Computed values

[r2SCAN+rVV10] Cu_4 cluster on monolayer WS2, most stable configuration found, no reaction with the surface (remark: this method missed its lab check): cluster binding energy per atom vs. separated adatoms on the surface (positive = bound) = 0.87 eV, formation energy per atom with respect to bulk metal = 1.82 eV, binding energy per atom relative to free atoms (positive = bound) = 2.31 eV, fragmentation energy, N → 2 + 2 atoms, both fragments adsorbed = 1.67 eV
[vdW-DF2] ethylenediamine adsorbed on bare Cu(111), adsorbed without dissociation, 1.14/nm² (remark: the same calculation in r2SCAN+rVV10 missed its lab check): E_slab+ads − E_slab − E_ads,free = -0.80 eV
[B3LYP-D4/C-PCM with no outer waters] Co(NH3)(OH)(H2O)4²⁺ (aq), geometry: octahedral, multiplicity: 1: highest harmonic vibrational frequency = 3792 cm-1
[r2SCAN+rVV10] amorphous SiO2 with 4.1 F per nm², etch step (*O)2SiF2 + Cl(g) → (*O)SiClF2 + *O• (Cl• breaking the Si-O back bond, from the Si side; once the site has reacted with 1 HF), at a site where one Si atom starts bonded to F at 1.56, F at 1.57, O at 1.60, O at 1.60 Å, 1.45 nm² cell (remark: one patch of a glass that a learned potential made; one site of one small amorphous model; the surface is metastable, as it has a lower form): ΔE_ZPE for the barrier measured from the adsorbed state = -0.03 eV
[ωB97M-V//ωB97X-D3(BJ)] unimolecular decomposition of CoCl⁻ to Co and Cl⁻ in vacuum (remark: not checked against measurements; the double hybrid and the other functionals disagree): fragmentation energy at 0 K = 1.93 eV
[r2SCAN + T-matrix and Boltzmann transport] bixbyite In2O3 (space group Ia-3, #206), Mg(In) defect, indium site of C2 point symmetry, charge q = +1, scattering from mobile carriers omitted, [defect] = 1 × 10²⁶ m⁻³ (remark: this method missed its lab check on dopants that give free carriers): κ_lat at 300 K with the defects modeled as pure mass disorder = 12.9 W/(m·K)
[rev-vdW-DF2] Mo((CH3)3CN)2(N(CH3)2)2(NH3) adsorbed on Mo/N-terminated β-Mo2N(001) (remark: the program warned about an electronic state): shortest bond from adsorbate Mo to surface Mo = 2.79 Å, nearest-neighbour N_ads–Mo_surf distance = 2.05 Å, nearest-neighbour H_ads–Mo_surf distance = 2.14 Å, r_max(C–C), adsorbate-internal bonds = 1.55 Å, r_max(Mo–N), adsorbate-internal bonds = 2.27 Å, r_max(C–N), adsorbate-internal bonds = 1.49 Å
[ωB97M-V/SMD//B3LYP-D4 with 12 explicit outer waters and a learned potential's vibrations] the aqueous conversion of [Zr(NO2)(OH)3(H2O)2] (octahedral, singlet, ligand bound by 1 O) to [Zr(NO2)(OH)3(H2O)] (octahedral, singlet, ligand bound by 2 O), balanced by liquid water; ligand, in any protonation state: nitrite (remark: not checked against measurements; unsure by about 10 kJ/mol): standard ΔG at 25 °C = 25.0 kJ/mol
[DFT (r2SCAN)] amorphous In-Zn-O with In:Zn = 1:1, O atom (bonded to 2 In and 2 Zn; 3.76 Å from the defect) at an O vacancy (charge 0; the missing O was bonded to 1 In and 3 Zn; nearest metals In at 1.5 Å, Zn at 1.7 Å, Zn at 2.4 Å, Zn at 2.4 Å and In at 3.4 Å) (remark: not checked against measurements; a learned potential made the glass; with the core hole its sign may differ): initial-state contribution to the O 1s binding energy shift from the average over O atoms in the defect-free film = 0.03 eV, change in the atom's initial-state O 1s binding energy on introducing the defect = -0.06 eV
[r2SCAN+rVV10] short-circuited TiN(111)/Al0.67Sc0.33N(0001)/TiN(111) capacitor with a wurtzite film and Ti-terminated electrodes, 8 cation planes thick, ordered alloy with zigzag chains of the rarer cation, rock-salt TiN strained to fit the film, single domain, with 1/3 N added for each outermost cation at its top interface, polarized toward the top interface (remark: not checked against measurements; the electrode is strained by up to 5.6%): out-of-plane electric field in the film (negative when opposite to the polarization) = 5.6 MV/cm
[DFT (r2SCAN)] O vacancy plus added NH near the interface between amorphous Al2O3 and the amorphous InGa3Zn2O8 beneath it, 0.3 angstroms inside the InGa3Zn2O8 (amorphous) from interface 1 (remark: one site in one model; includes a wider rearrangement of the stack; a lower structure may be missing; the passivant doesn't stay bonded at the defect; not checked against measurements): binding energy EB relative to the NH radical in vacuum (electron chemical potential at the VBM of amorphous InGa3Zn2O8, positive means bound) = 1.26 eV
[DFT (r2SCAN)] CdSe (space group F-43m, #216), γ-line for a rigid shift of 1/2[110] on the (001) plane, slip between atomic layers separated by 1.53 Å (remark: not checked against measurements): γ_usf, relaxed parallel as well as perpendicular to the slip plane = 1032 mJ/m², normalised shear displacement at the peak of the γ-line, relaxed laterally and along the normal = 0.5
[ωB97M-V//ωB97X-D3(BJ)] the gas-phase dissociation MoCl4(NEtMe) → MoCl4 + NEtMe (remark: not checked against measurements): D_0 = 1.71 eV
[HSE06 on r2SCAN geometries] amorphous In-Ga-O with In:Ga = 1:5, Ga atom (neighbours O at 1.80, 1.83, 1.88 and 1.89 Å; nearest metal Ga at 3.05 Å; 4.66 Å from the defect) at an O vacancy (charge +1; the missing O was bonded to 3 Ga; nearest metals Ga at 1.8 Å, Ga at 1.8 Å, Ga at 2.1 Å, Ga at 3.6 Å and Ga at 3.7 Å) (remark: a learned potential made the glass; this form is never the stable one in HSE06): integrated s spin density within the atom's PAW sphere = 0.004 electrons, atomic p spin population (PAW sphere) = 0.003 electrons, on-site d spin population (PAW sphere) = 0.001 electrons
[ωB97M-V/SMD//B3LYP-D4] transition state in the aqueous oxidation of the Si-Sn bond of SiH3-SnH3 (a cluster model of SiGeSn) by peracetic acid, 3 further explicit waters, etchant at 1 mol/L, one-step oxidation; at this point: Si-O forms, Sn-O forms, Si-Sn breaks, O-O breaks and 2 H transfers: Wiberg index of the scissile Si–Sn bond to the leaving group = 0.76, IAO net charge q(Si) of the central atom = 0.57 e, net atomic charge of the leaving Sn from IAO population analysis = 0.42 e, WBI of the forming Si–O bond = 0.41
[transition-state theory on ωB97M(2)//PBE0-D3(BJ)] gas-phase reaction ZnCl(NiPr2) → ZnCl(NHiPr) + propene (remark: not checked against measurements): log10[k∞(200 °C)/s⁻¹] = -17.1, log10[k∞(300 °C)/s⁻¹] = -11.9, log10[k∞(400 °C)/s⁻¹] = -8.1